DFT results

- NbPt2 (space group Immm), Cd substituting for Pt, 1 in 18: PET-MAD-S 1.6 (machine-learned potential) ΔE_sub 1.14 eV
- Sc5Ga2Te (space group Fmmm), Zn substituting for Ga, 1 in 8: LDA (remark: doubtful: it includes the strain energy of another functional's geometry) ΔE_sub 0.86 eV